First-principles data

When the reaction Hf(NMe2)4 → C8H23HfN4* + H* (by C-H scission; Hf(NMe2)4 = tetrakis(dimethylamido)hafnium) at a full inhibitor layer of 1,2,4-triazole (bound by triazole → C2H3N3*; 3.8 per nm²) on bare Ru(0001) slab (surface cell area 1.57 nm²) is calculated with r2SCAN+rVV10, the Bader partial charge on the reacting Ru atom in the transition-state structure is 0.07 e, the Bader partial charge on the reacting C atom in the transition-state structure is 0.48 e and the Bader partial charge on the reacting H atom in the transition-state structure is -0.15 e.